Calculated properties

Langmuir–Hinshelwood step AlH$_{3}$F* + RuOF$_{3}$* → RuHOF$_{3}$* + AlH$_{2}$F* on Ru(0001)
functional: RPBE//rev-vdW-DF2
remark: the path may rise further; only an estimate, as no saddle converged
E$_{a}$ relative to separately adsorbed reactants: 1.19 eV

the reaction MoF5* + Al* → MoF4* + AlF* on Mo(110)
functional: r²SCAN+rVV10//rev-vdW-DF2
remark: the same calculation in rev-vdW-DF2 missed its lab check; only an estimate, as no saddle converged
E$_{a}$ relative to separately adsorbed reactants: 0.53 eV

reaction Rh(CH$_{2}$CHCH$_{2}$)(CO)$_{2}$* + O* → Rh(CH$_{2}$CHCH)(CO)$_{2}$* + OH* on the Rh(111) surface
functional: RPBE//rev-vdW-DF2
E$_{a}$ relative to separately adsorbed reactants: 1.77 eV